Calculated properties

r²SCAN+rVV10 predicts that SiHMe3 adsorbed on hydroxylated bixbyite In2O3(111), with 3.4 bridging OH per nm² (coverage 0.56 per nm², reacted: split into SiC3H9 (on O) and H (on O), 1 Si-H bond opened) (remark: not checked against measurements; electrons probably enter the slab's conduction band, so it's sensitive to the cell and method; other products may be lower) has a reactive adsorption energy from the gas (negative if exothermic) of -1.16 eV.